Computed values

PBEsol ΔSCF on r2SCAN+rVV10 geometries run on bare Co(0001) surface, surface Co atom (bonded to 9 Co, and to C of the adsorbate; 0.1 Å above the adsorbate-free surface's top heavy atom; one of 3 alike) beside the adsorbed product of the step InMe3 → InMe2* + Me*, θ = 1.19 nm⁻² (remark: its lab check passed, but had no case like this; the product may have lower forms; about the mean of a spin-split line) finished: binding energy offset of the cobalt 2p3/2 photoemission peak from the substrate's own peak = -0.14 eV